L12 Rh₃Ti (111) surface, 8.8 Å thick film / PBEsol / work function 4.8 eV
monoclinic AlAs₄BGa₂ (Cm) / r²SCAN / mean electron effective mass 0.28 electron masses
tetragonal Al₂Co₃Cu (P4mm) / PBEsol / elastic constant C13 162.3 GPa / elastic constant C33 217.5 GPa / elastic constant C44 148.1 GPa / largest spin moment on one atom 1.400 μB / Poisson's ratio (Hill average) 0.295 / longitudinal speed of sound in a polycrystal 6.462 km/s
rhombohedral Rb₄SSe (112̄0) surface (R3̄m), 8.3 Å thick film / HSE06 / surface energy 0.2 J/m²
monoclinic BrPoRh (C2/m) / BEEF-vdW / volume 28 Å³ per atom
hexagonal Al₃In₂RhY₃ (101̄0) surface (P6̄2m), 18.5 Å thick film / r2SCAN+SOC / surface energy 1.2 J/m²
monoclinic Ga₃La (001) surface (C2/m), 13.9 Å thick film / r²SCAN / surface energy 1.0 J/m²
tetragonal As₂Mn₃O₂Sr₂ (100) surface (I4/mmm), 5.8 Å thick film / PBEsol / net magnetic moment 1.0 μB per atom